Computed values

NbTa4Mo4 (space group Imm2) was studied in SevenNet-l3i5 (machine-learned potential), where its volume per atom equals 17.1 Å^3/atom.

A neutral Se vacancy defect (site 2 of 3) in trigonal Hf4 S7 Se3 Sn1 (space group P3m1) (supercell size: 45 atoms) was studied in r2SCAN+D3(BJ) (remark: doubtful: the moment doesn't fit the electron count, so bands are partly filled on this k-mesh), where its M_tot per cell equals 1.684 μ_B and its largest on-site spin moment equals 0.253 μ_B.

Within HSE06 hybrid DFT, neutral antisite Al on the Ti sublattice in triclinic Ti-Al compound Ti₂Al₅ (space group P1̄) (supercell size: 28 atoms) is found to have an electronic DOS in a window of about ±0.4 eV centered on the Fermi energy of 0.408 states/eV per atom.

Within r2SCAN meta-GGA, a neutral Sc vacancy defect (site 4 of 4) in trigonal scandium indium gallium nitride Sc₄InGa₃N₈ (space group P3m1) (supercell size: 48 atoms) is found to have a mean radial displacement of the defect's first coordination shell (positive outward) of 0.179 angstrom and a maximum host-atom displacement of 0.235 angstrom.